{"formula": "Sr2Pt4Ga3Al", "sg": "P-4m2", "case": "(001) surface, ending in half a plane of Sr over Ga", "xc": "r²SCAN", "electron work function [eV]": 1.98}
{"formula": "Ga₂AlN₃", "sg": "Imm2, orthorhombic", "case": "missing gallium atom (VGa), in the growth that favours it most", "xc": "r2SCAN with HSE06 band edges", "E_form (EF at midgap) [eV]": 6.91}
{"formula": "Ba(AsF6)2", "sg": "P1", "case": "Si on As's site, site 1a at 0.9 0.67 0.74, in the growth that favours it most", "xc": "r2SCAN+rVV10 with HSE06 band edges", "remark": "further charges may be stable", "E_form (EF at midgap) [eV]": 0.35}
{"formula": "alpha-Al₂O₃", "case": "zirconium-for-aluminum substitution neighboring a carbon-for-oxygen substitution (ZrAl–CO)", "xc": "PBE0", "remark": "C_O–Zr_Al(+7) has rearranged away from the named sites; C_O–Zr_Al(+7) may not be converged; the host may rearrange around C_O–Zr_Al(+7); C_O(+6) may not be converged", "binding energy of the complex (> 0 is attractive) for C_O⁺⁶ + Zr_Al⁺¹ → (C_O–Zr_Al)⁺⁷ [eV]": -2.66}
{"formula": "InAsSb (Sb fraction 0.756)", "sg": "F4̄3m, cubic", "case": "randomly substituted solid solution", "xc": "HSE", "computed band gap Eg [eV]": 0.26}
{"formula": "wurtzite AlN", "sg": "P6₃mc, hexagonal", "case": "hydrogen interstitial defect neighboring an yttrium-for-aluminum substitution (Hᵢ–Y_Al)", "xc": "PBE0", "binding energy of the complex (> 0 is attractive) for Y_Al⁰ + Hᵢ⁺¹ → (Y_Al–Hᵢ)⁺¹ [eV]": 0.79, "binding energy of the complex (> 0 is attractive) for Y_Al⁰ + Hᵢ⁻¹ → (Y_Al–Hᵢ)⁻¹ [eV]": 0.46}
{"formula": "BaGeSiS₄", "sg": "P2₁/m, monoclinic", "case": "(101̄) surface plane, S-terminated, with Ba beneath, from the bulk band edges", "xc": "r2SCAN+rVV10", "IP [eV]": 5.02}
{"formula": "CuGaTeSe", "sg": "Cc, monoclinic", "case": "(110) surface plane, Cu-terminated, with Te beneath and, on the other side, Te-terminated, with Ga beneath", "xc": "r2SCAN+rVV10", "mean E_surf [J m-2]": 0.58, "mean tensile surface stress τ (in-plane average) [N/m]": 0.5}
{"formula": "Ta₂Se₃", "sg": "P2₁/m, monoclinic", "case": "(101̄) surface plane, Se-terminated, with Se and Se beneath", "xc": "r²SCAN", "surface energy σ [J m-2]": 0.12}
{"formula": "zinc-blende GaAs", "sg": "F4̄3m, cubic", "case": "silicon-for-arsenic substitution neighboring an oxygen-for-arsenic substitution (SiAs–OAs)", "xc": "HSE", "binding energy of the complex (> 0 is attractive) for Fermi level at the valence band maximum [eV]": 0.40, "binding energy of the complex (> 0 is attractive) for Fermi level in the middle of the gap [eV]": 0.40, "binding energy of the complex (> 0 is attractive) for neutral pair from neutral constituents [eV]": 1.44}
{"formula": "Sn2TeSe6", "sg": "No. 12", "case": "Er on the Te site", "xc": "HSE", "remark": "4f levels left out", "acceptor level (0/-1) above Ev [eV]": 0.01, "acceptor level (0/-1) below Ec [eV]": 0.58}
{"formula": "Ca2Hf7O16", "sg": "R-3", "case": "(0001) surface, ending in 3 O over 3 Hf", "xc": "r²SCAN", "computed surface band gap [eV]": 4.67}